Simulation summary

formula & symmetry & case & theory & result \\
\hline
hexagonal NbTi$_2$Si$_3$ & P$\bar{6}$m2, no. 187 & on the lattice of Ti2NbAl3 & r2SCAN meta-GGA & density of states within about 0.2 eV of the Fermi level 0.464 states/eV per atom; Drude plasma energy (mean over directions) 5.476 eV; Drude plasma energy (in the basal plane) 6.345 eV; Drude plasma energy (along c) 3.073 eV; resistivity times mean free path, ρλ (mean over directions) 11.84 10⁻¹⁶ Ω m²; resistivity times mean free path, ρλ (in the basal plane) 8.943 10⁻¹⁶ Ω m² \\
orthorhombic Si$_2$Se$_3$S & Fmm2, no. 42 & - & DFT-LDA & density of states within about 0.2 eV of the Fermi level 0.330 states/eV per atom \\
TiAg2In & Fm-3m & - & SCAN & density of states within about 0.2 eV of the Fermi level 0.525 states/eV per atom; mean Fermi velocity 4.179 10⁵ m/s \\
tetragonal ZnCoRe$_2$ & P4mm, no. 99 & on the lattice of Mn2CoZn & r2SCAN meta-GGA & density of states within about 0.2 eV of the Fermi level 0.832 states/eV per atom; mean Fermi velocity 2.580 10⁵ m/s \\
WC-type ZrS & P$\bar{6}$m2, no. 187 & - & rMS-RPBEl & density of states within about 0.2 eV of the Fermi level 0.089 states/eV per atom \\
rhombohedral NiZn$_2$Ba & R3m, no. 160 & - & HSEsol & density of states within about 0.2 eV of the Fermi level 0.547 states/eV per atom; mean Fermi velocity 5.352 10⁵ m/s \\
tetragonal Cu$_3$RuTi$_4$ & P4mm, no. 99 & - & r2SCAN meta-GGA & density of states within about 0.2 eV of the Fermi level 0.825 states/eV per atom \\
trigonal Ta$_2$Nb$_2$TiN$_5$ & P3m1, no. 156 & on the lattice of TiNb2Mo2N5 & DFT-LDA & density of states within about 0.2 eV of the Fermi level 0.283 states/eV per atom \\
rhombohedral AlGa$_4$N$_4$P & R3m, no. 160 & - & HSE12s & density of states within about 0.2 eV of the Fermi level 0.052 states/eV per atom \\
cubic Rh$_7$W & Fm$\bar{3}$m, no. 225 & - & OFR2 & density of states within about 0.2 eV of the Fermi level 0.909 states/eV per atom \\
tetragonal SnHg$_2$SiAs$_4$ & I$\bar{4}$2m, no. 121 & - & r2SCAN meta-GGA & density of states within about 0.2 eV of the Fermi level 0.073 states/eV per atom \\
tetragonal CuAg$_2$Si & P4/mmm, no. 123 & - & rSCAN & density of states within about 0.2 eV of the Fermi level 0.305 states/eV per atom; mean Fermi velocity 9.701 10⁵ m/s \\